Simulation summary

Lu3Mg3Ga2B in P-62m, no spin by r2SCAN => density ρ 7.03 g/cm^3, cohesion energy 3.66 eV/atom, Fermi-level density of states 0.102 per eV per atom
Li4PdCdGe2 in R3m by r2SCAN => density ρ 5.41 g/cm^3, decomposition energy (negative if stable) 8 meV per atom, cohesion energy 2.84 eV/atom, Fermi-level density of states 0.27 per eV per atom